Computed values

Calculations on BaSe3 (barium triselenide) in P-42_1m with r2SCAN+rVV10 yield a ρ_calc of 5.51 g/cc, a formation energy with respect to competing phases of -43 meV/atom and a cohesive energy per atom of 3.85 eV/atom. In experiments on it, the density is 5.52 g/cm³ (BaS3 type, X-ray powder diffraction).

Calculations on Ta3O8 in Pmma with r2SCANh yield a ρ_calc of 7.59 g/cc and a formation energy with respect to competing phases of 118 meV/atom.